Crystal  Symmetry  Functional  Remark  Result
RhBiF₆  R-3  PBEsol  doubtful  VRH Poisson's ratio 0.192
Fe2PtPd  Cmmm  r²SCAN  -  VRH Poisson's ratio 0.317; longitudinal wave speed cL in a polycrystal 4.984 km s⁻¹; speed of sound (shear waves, polycrystal) 2.582 km s⁻¹; Debye temperature from elastic constants 358.6 K